monoclinic Cd$_{2}$PtBr$_{8}$ in C2/m
functional: r²SCAN+rVV10
electron DOS effective mass: 6.5 m₀
conduction band effective density of states N$_{c}$ at room temperature: 4.2e+20 cm⁻³
energy difference between the first and second conduction bands: 0.11 eV
effective hole mass: 2.9 m₀
valence band DOS mass: 7.2 m₀
N$_{v}$ at room temperature: 4.8e+20 cm⁻³

monoclinic La$_{6}$CO$_{5}$ in C2/m
functional: DFT-r2SCAN
(ρλ)_max (worst transport axis): 15.8 ×10⁻¹⁶ Ω m²

monoclinic C$_{10}$H$_{11}$Cl$_{2}$NO$_{2}$ in Pc
functional: r²SCAN + SOC
spin splitting of the valence band: 0.00 meV
spin splitting of the conduction band: 0.00 meV

orthorhombic Sc$_{3}$Au$_{9}$Zn$_{2}$ in Immm
functional: DFT-r2SCAN
Sc 3d PDOS per atom integrated over occupied states: 1.9
centroid of the occupied Sc 3d PDOS (E$_{F}$ = 0): -2.72 eV
Au 5d PDOS per atom integrated over occupied states: 9.7
centroid of the occupied Au 5d PDOS (E$_{F}$ = 0): -4.90 eV
Zn 3d PDOS per atom integrated over occupied states: 10
centroid of the occupied Zn 3d PDOS (E$_{F}$ = 0): -7.63 eV

triclinic C$_{20}$H$_{28}$S$_{4}$ in P$\bar{1}$
functional: r²SCAN+rVV10
bulk modulus K: 11 GPa

orthorhombic Ca$_{2}$TaN$_{3}$ in Cmc2$_{1}$
functional: DFT-r2SCAN
V/N: 14 Å³ per atom

B2 AuZn in Pm-3m
functional: DFT-r2SCAN
calculated band-gap energy (incl. SOC): 0.00 eV
measured: band gap 0 eV (CsCl type, a metal, no gap)

orthorhombic LaIrGe$_{2}$ in Cmcm
functional: DFT-r2SCAN
Ge 4s PDOS per atom integrated over occupied states: 1.4
centroid of the occupied Ge 4s PDOS (E$_{F}$ = 0): -8.96 eV
Ge 4p PDOS per atom integrated over occupied states: 2.7
centroid of the occupied Ge 4p PDOS (E$_{F}$ = 0): -3.29 eV

trigonal La$_{2}$MgZn$_{6}$ in P$\bar{3}$m1
functional: DFT-r2SCAN
smallest zinc–zinc separation d$_{min}$: 2.59 angstrom
shortest Mg–Zn bond length: 2.81 angstrom
shortest La–Zn bond length: 3.21 angstrom

orthorhombic C$_{7}$H$_{7}$IO in Pca2$_{1}$
functional: r²SCAN+rVV10
shortest C–H bond length: 1.08 angstrom
shortest C–O bond length: 1.36 angstrom
smallest carbon–carbon separation d$_{min}$: 1.39 angstrom
shortest C–I bond length: 2.10 angstrom

orthorhombic MoRuRhIr in Pmmm
functional: DFT-r2SCAN
V/N: 14 Å³ per atom

CuMnBr5 in C2/c
functional: r²SCAN+U+rVV10
PDOS(E$_{F}$) of copper 3d orbitals per eV per atom of Cu: 0.040
PDOS(E$_{F}$) of manganese 3d orbitals per eV per atom of Mn: 0.48
PDOS(E$_{F}$) of bromine 4p orbitals per eV per atom of Br: 0.35

tetragonal BaMnRhAs$_{2}$ in I$\bar{4}$m2
functional: DFT-r2SCAN
elastic stiffness constant C$_{11}$: 115 GPa
elastic stiffness constant C$_{12}$: 28.4 GPa
elastic stiffness constant C$_{13}$: 52.7 GPa
elastic stiffness constant C$_{33}$: 87.1 GPa
elastic stiffness constant C$_{44}$: 36.3 GPa
elastic stiffness constant C$_{66}$: 31.4 GPa

trigonal Y$_{2}$HfN$_{3}$ in P$\bar{3}$m1
functional: DFT-r2SCAN
R(450 nm): 15 %
R(550 nm): 2 %
R(633 nm): 51 %
R(650 nm): 61 %

RbFeScS3 in Cmcm
functional: DFT-r2SCAN
shortest Fe–S bond length: 2.28 angstrom
shortest Sc–S bond length: 2.61 angstrom
shortest Rb–S bond length: 3.35 angstrom

C20H14ClNO3 in P-1
functional: r²SCAN + SOC
spin splitting of the valence band: 0.00 meV
VB spin-splitting coefficient α: 0.00 eV Å
spin splitting of the conduction band: 0.00 meV
spin-splitting parameter α of the conduction band: 0.00 eV Å